{"compound": "orthorhombic Sc2SnGeSb2Te8", "space_group": "C222", "method": "B3LYP", "remark": "doubtful: it includes the strain energy of another functional's geometry", "mixing enthalpy with respect to I-4m2 ScGeSbTe4 and I-4m2 ScSnSbTe4 [meV atom⁻¹]": 0.013}